Simulation summary

At the r2SCAN level, the H-O pair (interstitial H and O off-centre on a vacant Ni site) in NiSi [Pnma] (MnP type structure, 96-site supercell, 2.02 Å apart, sharing no host neighbours, H beside 1 Ni and 2 Si, O beside 3 Si) shows a displacement of O from the ideal lattice site of 1.22 Å.